Computed values

HSE06 ΔSCF on r2SCAN+rVV10 geometries run on pristine (0001) facet of α-phase Al₂O₃, Cl atom (in Cl3Si; bonded to Si; one of 2 alike) of reacted SiCl4 (split into Cl3Si (on Al and O) and Cl (on Al)), adsorption density 0.73 nm⁻² (remark: not checked against measurements; other products may be lower) finished: ΔEB(Cl 2p3/2) relative to Si-bonded Cl in SiCl₄ gas = -1.63 eV
PBEsol (partly with r2SCAN force constants) + T-matrix and Boltzmann transport run on zinc-blende InAs (F-43m), Be on In's site, charge -1, no free-carrier scattering, 1e20 defects/cm³ (remark: the same calculation in r2SCAN missed its lab check on dopants that give free carriers; the defect's scattering is probably a little low; the host's gap nearly or wholly closes in this functional) finished: lattice contribution to the thermal conductivity at 200 K = 21.2 W/(m·K), lattice contribution to the thermal conductivity at 400 K = 10.8 W/(m·K), lattice contribution to the thermal conductivity at 600 K = 6.93 W/(m·K)
transition-state theory on RPBE//r2SCAN+rVV10 run on otherwise bare Si₀.₅Ge₀.₅(001)-2×1 surface, biaxially strained by −2.0% to match the in-plane lattice of Si, reaction SiH2CH3* → SiH2* + CH3* (decomposition of an adsorbed fragment; the group's CH3 moves to a surface Si atom that is three or more bonds from its site, and its Si atom bonds to a surface Ge atom that is two bonds from its site) at the two atoms of one dimer (Si-SiH2CH3 and Si-H), A = 2.36 nm² per surface cell (remark: r2SCAN+rVV10 missed its lab check on barriers; a state with two lone dangling bonds may have a lower, spin-polarized form; one random arrangement of the alloy) finished: lg(k/s⁻¹), path start → TS, at 400 °C = 1.7, lg(k/s⁻¹), path start → TS, at 600 °C = 4.1, lg(k/s⁻¹), path start → TS, at 800 °C = 5.6, lg(k/s⁻¹), path start → TS, at 1000 °C = 6.7
r²SCAN run on Mo (molybdenum) (Im3̄m), Fe solute–vacancy exchange jump into a neighboring Mo site, 2.73 Å hop along (0.5, 0.5, 0.5) in fractional coordinates (remark: not checked against measurements) finished: energy barrier Eb = 0.92 eV
rev-vdW-DF2//r2SCAN+rVV10 run on α-cristobalite SiO2(101) with 4.9 single silanols per nm², after adsorbing 3.7 HF per nm², 1.63 nm² cell finished: E_vac(modified) − E_vac(unmodified), each relative to the potential deep in the slab = 0.55 eV
B3LYP-D4/C-PCM with no outer waters run on aqueous [Cu(CH2N5)(OH)(H2O)3], square pyramidal, doublet, ligand bound by 1 ring N; ligand, in any protonation state: 5-aminotetrazolate finished: harmonic wavenumber of the highest-frequency mode = 3837 cm^-1
transition-state theory on HSE06-D3(BJ)//r2SCAN+rVV10 run on a-Si₃N₄ with 4.3 NH₂/nm² and 4.3 NH/nm², reaction Mo(CO)6 → Mo(CO)5* + CO at a full inhibitor layer of trichloro(propyl)silane (bound by Si(nPr)Cl3 + H* → SiC3H7Cl2* + HCl; 2.6 per nm²), less one molecule per cell,, 1.16 nm² slab cell, gas phase at 10 Pa (remark: not checked against measurements; its edge-sharing tetrahedra may be unusually reactive; one patch of a glass that a learned potential made; the slab has a lower form; with estimated vibrations) finished: activation energy for reaction out of the adsorbed state from the Arrhenius equation at 250 °C = 1.90 eV, log10 of the forward rate constant from the adsorbed state (s⁻¹) at 250 °C = -6.0, log10 of the reverse rate constant in s⁻¹ at 250 °C = 5.7, log10 of the probability of reaction per gas-surface collision at 250 °C = -18.0
HSE06 ΔSCF run on monoclinic HfO₂(001) film on an amorphous SiO₂ substrate, Hf atom (bonded to 6 O at 2.00 to 2.18 Å; 2.5 Å from the defect's centre; 1.6 Å into the monoclinic HfO2 from the interface) at an O vacancy (charge 0; 0.2 Å into the monoclinic HfO2 from the interface) in a stack (remark: atoms' shifts narrowly missed their lab check; one small model of the interface; the frozen core made Hf's shifts 21% too large in test molecules) finished: Hf 4f XPS chemical shift from the mean line inside the monoclinic HfO₂ layer of the defect-free stack = -0.05 eV
GGA-PBEsol run on adsorbed Mo monomer on compressively strained Ru(0001) (3%, biaxial) (remark: not checked against measurements) finished: activation energy for adatom hopping along the easiest direction = 0.556 eV
transition-state theory on HSE06-D3(BJ)//r2SCAN+rVV10 (no better than guessing on published processes) run on a-Si₃N₄ [4.3 NH₂ + 4.3 NH per nm²] in comparison with a-SiO₂ [4.1 OH per nm²], initial uptake of bis(2,4-dimethylpentadienyl)ruthenium with no inhibitor, precursor partial pressure 10 Pa (remark: r2SCAN+rVV10 missed its lab check on sticking probabilities; first steps on ideal surfaces, not a film's selectivity; one patch of a glass that a learned potential made; the slab has a lower form; this approach missed its lab check on selectivity; uptake on SiO2 is rough) finished: log10 of the ratio of the uptake rate on Si₃N₄ to that on SiO₂ at 250 °C = -0.7, log10 of the ratio of the uptake rate on Si₃N₄ to that on SiO₂ at 350 °C = -0.4
r²SCAN run on a regular Zn-O bond near the interface of amorphous HfO2 on amorphous InGaZn4O7, 0.2 Å into the amorphous HfO2 from interface 1, total charge 0, reaction: Zn-O + H2 → Zn-H + H-O (remark: one path at one site in one model; an end point may not be fully relaxed; the reactants have a lower arrangement; only H's modes are counted; not checked against measurements) finished: zero-point energy correction to the forward activation energy, with hydrogen = -0.079 eV, zero-point energy correction to the forward activation energy, with deuterium = -0.056 eV, zero-point shift of the backward barrier, protium = -0.091 eV, ΔZPE of the reverse barrier with deuterium = -0.064 eV, change in reaction energy due to zero-point energy, for hydrogen = 0.012 eV, difference in zero-point energy between products and reactants, with deuterium = 0.008 eV
RPBE ΔSCF on r2SCAN+rVV10 geometries run on clean RuAl(110), surface Ru atom (bonded to 6 Al and 4 Ru, and to S of the adsorbate; 0.1 Å above the adsorbate-free surface's top heavy atom) beside reacted EtSH (split into C2H5S (on Ru) and H (on Ru)), adsorption density 1.00 nm⁻² (remark: its lab check passed, but had no case like this; its calibration, in a metal, may not carry over; other products may be lower) finished: EB(Ru 3d5/2) (EF = 0, calibrated to one experimental line) = 279.01 eV